Calculated properties

PBE0-D3(BJ) predicts that gaseous Ti(NEt2)4 has a r_min(Ti–N), centre to ligand of 1.902 angstrom, a longest Ti–N distance from central atom to ligand of 1.918 angstrom, a partial charge on the central Ti from IAO population analysis of 1.32 e and a q_Bader(Ti), central atom of 2.12 e.

PBE0-D3(BJ) predicts that gaseous Ti(NMe2)4(thf) (thf: tetrahydrofuran) has a r_min(Ti–N), centre to ligand of 1.887 angstrom, a longest Ti–N distance from central atom to ligand of 1.917 angstrom, an interatomic distance between the central titanium atom and the oxygen atom of the ligand of 4.665 angstrom, a partial charge on the central Ti from IAO population analysis of 1.32 e and a q_Bader(Ti), central atom of 2.12 e.

PBE0-D3(BJ) gives gaseous Ti(NMe2)4(NH2Me) a r_min(Ti–N), centre to ligand of 1.920 angstrom, a longest Ti–N distance from central atom to ligand of 2.420 angstrom, a partial charge on the central Ti from IAO population analysis of 1.33 e and a q_Bader(Ti), central atom of 2.15 e.

ωB97X-D3(BJ) gives gaseous Ti(NHMe)4⁺ (doublet, cation of: tetrakis(methylamido)titanium) a shortest center-to-ligand Ti-N distance of 1.848 angstrom, a largest Ti–N separation between centre and ligand of 2.106 angstrom, a smallest angle subtended at titanium by two bonded nitrogen atoms of 100 degrees and a θ_max(N–Ti–N) of 116 degrees.